At the rev-vdW-DF2 level, Mo in place of one Si atom 0.6 Å below the Si-terminated C54-TiSi2(111) surface (axes a < b < c) (remark: the clean surface is partly reconstructed) shows a height of Mo above the clean surface's top atoms of -1.27 Å, a displacement of Mo from the lattice site of 0.66 Å, a distance from Mo to the nearest Si of 2.46 Å, a distance from Mo to the nearest Ti of 2.55 Å, a Bader charge of Mo of -0.48 e and a largest displacement of a host atom of 0.26 Å.
According to rev-vdW-DF2, Mo in place of one Ti atom in the top plane of the Ti(0001) surface (remark: magnetic, but relaxed without spin) has a height of Mo above the clean surface's top atoms of -0.50 Å, a displacement of Mo from the lattice site of 0.50 Å, a distance from Mo to the nearest Ti of 2.51 Å, a Bader charge of Mo of -1.58 e and a largest displacement of a host atom of 0.17 Å.
At the rev-vdW-DF2 level, one Mo atom filling a single Si vacancy in the uppermost plane of the Co/Si-terminated CoSi$_2$ (110) facet (Mo relaxes off the site) shows a height of Mo above the clean surface's top atoms of 0.07 Å, a displacement of Mo from the lattice site of 2.31 Å, a distance from Mo to the nearest Si of 2.42 Å, a distance from Mo to the nearest Co of 2.67 Å, a Bader charge of Mo of 0.26 e and a largest displacement of a host atom of 0.25 Å.
According to rev-vdW-DF2, Mo_Si in δ-Ni$_2$Si(100) (Ni termination, depth 3.1 Å) (axes b < a < c) has a height of Mo above the clean surface's top atoms of -2.95 Å, a displacement of Mo from the lattice site of 0.13 Å, a distance from Mo to the nearest Ni of 2.40 Å, a Bader charge of Mo of 0.68 e and a largest displacement of a host atom of 0.13 Å.
At the rev-vdW-DF2 level, Mo in place of one Si atom 5.6 Å below the Si-terminated ZrSi2(021) surface (axes c < a < b, Mo relaxes off the site) shows a height of Mo above the clean surface's top atoms of -5.92 Å, a displacement of Mo from the lattice site of 0.83 Å, a distance from Mo to the nearest Si of 2.67 Å, a distance from Mo to the nearest Zr of 2.73 Å, a Bader charge of Mo of -0.15 e and a largest displacement of a host atom of 0.43 Å.
According to rev-vdW-DF2, Mo in place of one W atom 4.6 Å below the W(100) surface has a height of Mo above the clean surface's top atoms of -4.65 Å, a displacement of Mo from the lattice site of 0.00 Å, a distance from Mo to the nearest W of 2.72 Å, a Bader charge of Mo of 0.12 e and a largest displacement of a host atom of 0.00 Å.
According to rev-vdW-DF2, Mo in place of one Rh atom 0.2 Å below the Al/Rh-terminated RhAl(110) surface has a height of Mo above the clean surface's top atoms of 0.04 Å, a displacement of Mo from the lattice site of 0.23 Å, a distance from Mo to the nearest Al of 2.64 Å, a distance from Mo to the nearest Rh of 2.95 Å, a Bader charge of Mo of -0.91 e and a largest displacement of a host atom of 0.07 Å.
According to rev-vdW-DF2, Mo in place of one Ta atom 0.8 Å below the Si-terminated TaSi2(10-12) surface has a height of Mo above the clean surface's top atoms of -0.89 Å, a displacement of Mo from the lattice site of 0.11 Å, a distance from Mo to the nearest Si of 2.49 Å, a Bader charge of Mo of 0.18 e and a largest displacement of a host atom of 0.11 Å.
According to rev-vdW-DF2, substitutional Mo at the Si site 2.6 Å below the Si-terminated (011) surface of MnP-type RhSi (axes b < a < c) has a height of Mo above the clean surface's top atoms of -2.30 Å, a displacement of Mo from the lattice site of 0.28 Å, a distance from Mo to the nearest Rh of 2.37 Å, a distance from Mo to the nearest Si of 2.78 Å, a Bader charge of Mo of 0.97 e and a largest displacement of a host atom of 0.45 Å.
According to rev-vdW-DF2, Mo in place of one Co atom in the top plane of the ferromagnetic Co(0001) surface has a height of Mo above the clean surface's top atoms of 0.05 Å, a displacement of Mo from the lattice site of 0.05 Å, a distance from Mo to the nearest Co of 2.46 Å, a Bader charge of Mo of 0.49 e, a change in the slab's magnetic moment of -5.2 μB and a largest displacement of a host atom of 0.04 Å.